At the PBE level, the (11-20) surface of lithium niobium bismuth oxide (Li2NbBiO6) (R-3) (10.4-Å-thick slab) (remark: doubtful: it includes the strain energy of another functional's geometry) shows an E_surf of 0.87 J/m².

According to MACE-MPA-0 (machine-learned potential), the (11-20) surface of Cs4CdAsP (R3m) (12.4 Å film) has an E_surf of 0.15 J/m².

In experiments on HfC (phase not stated), the mean surface energy is 2.13 J/m² (1723 K, multiphase equilibrium). According to revTPSS, the zinc-blende hafnium monocarbide(110) surface (7.1-Å-thick slab) (remark: doubtful: it includes the strain energy of another functional's geometry) has an E_surf of 2.09 J/m².

According to PBE, the (110) surface of InSb (indium(III) antimonide) (9.1-Å-thick slab) (remark: doubtful: it includes the strain energy of another functional's geometry) has an E_surf of 0.33 J/m².

Experiment gives Pd (fcc, Fm-3m) a mean surface energy of 2.1 J/m². At the PBE level, the hcp palladium(0001) surface (P6_3/mmc) (13.9-Å-thick slab) shows an E_surf of 1.25 J/m².

In the lab, Cu0.8Au0.2 (alloy) shows a mean surface energy of 1.16 J/m² (1123 K). According to EAM (force field), the (10-11) surface of AuCu4 (R-3m) (9.2 Å film) has an E_surf of 1.42 J/m².

According to PET-MAD-S 1.6+D3(BJ) (machine-learned potential), the γ-cuprous iodide(110) surface (10.6-Å-thick slab) has an E_surf of 0.30 J/m².

At the r²SCAN level, the (010) surface of LuScAlN3 (Imm2) (4.5 Å film) shows an E_surf of 1.00 J/m².

According to PET-OMat-S (machine-learned potential), the intermetallic La3Sc(0001) surface (P6_3/mmc) (14.2-Å-thick slab) has an E_surf of 0.64 J/m².

According to PET-OMAD-S (machine-learned potential), the (111) surface of vacancy-ordered double perovskite rubidium hexachloropalladate(IV) (5.7-Å-thick slab) has an E_surf of 0.07 J/m².

According to PBE, the β-germanium(IV) nitride(0001) surface (P6_3/m) (7.8-Å-thick slab) has an E_surf of 1.93 J/m².

According to PET-OMat-S (machine-learned potential), the GeNiRuSi(100) surface (P2_1) (4.7-Å-thick slab) has an E_surf of 1.44 J/m².